DFT results

Formula, Symmetry, Functional, Remark, Result
orthorhombic TiW₂B₄(015) surface, "Pmma, orthorhombic", DFT-r2SCAN, -, surface formation energy 2.7 J/m2
CsLuAu2Sb2, P63/mmc, DFT-r2SCAN, -, density 8.71 g/cm³; decomposition energy (negative if stable) -29 meV per atom; atomization energy per atom 3.57 eV/atom; electronic density of states at the Fermi level N(EF) 0.21 per eV per atom
monoclinic Bi₃AsTe₃, "P2₁/m, monoclinic", DFT-HSE06, without spin-orbit coupling, calculated band-gap energy 0.4 eV
ZnGa2SnN4, Pmn21, DFT-r2SCAN, -, incompressibility 173 GPa
monoclinic Co₄GeAs₃, "Pm, monoclinic", DFT-r2SCAN, -, ΔHf -0.2 eV/atom
tetragonal La₃Si₆N₁₁, "P4bm, tetragonal", "an estimate of Ce³⁺'s light (r2SCAN+U ΔSCF and a learned potential's force constants, scaled to measurement)", -, estimated Ce³⁺ 5d→4f emission energy 2.37 eV
Sb2TeSe2, Pnma, DFT-HSE06, -, calculated band-gap energy 1.0 eV
Ti2CdN, R-3m, DFT-r2SCAN, the magnetic order is undecided, total magnetic moment per atom 0.1 μB/atom